crystal, space group, case, method, remark, energy of formation [eV/atom]
SrIn, "R-3m, rhombohedral", CuPt-type starting geometry, LDA, doubtful: it includes the strain energy of another functional's geometry, -0.23
Cs2KVBr6, "Fm-3m, cubic", in the ferromagnetic phase, LDA, doubtful: it includes the strain energy of another functional's geometry, -1.80
Cu3W13, Amm2, -, rev-vdW-DF2, doubtful: it includes the strain energy of another functional's geometry, 0.26
TaMnGa, I4mm, -, HSE, doubtful: it includes the strain energy of another functional's geometry, 0.20
Mg2Sc2Ta, I4/mmm, -, r²SCAN, -, 0.02
NiRhAl2, "Imm2, orthorhombic", -, GGA-PBEsol, -, -0.63
Sn3N4, "Pnma, orthorhombic", -, GAM, -, 0.61
Ta6PdPt, "Pm-3, cubic", -, LDA, doubtful: it includes the strain energy of another functional's geometry, -0.29